Calculated properties

[HSE06] PdCo₄Mn (P2/m, no. 10): calculated band gap Eg = 0.0 eV